First-principles data

Compound  Space group  Case  Functional  Remark  Result
FeRu2Ni2Cu  C2  -  DFT (r2SCAN)  not the ground state; doubtful  volume 12.2 Å³ per atom
LaCuO3  Pbcm  (010) surface, 12.6 Å film  vdW-DF-C09  -  electron affinity 4.24 eV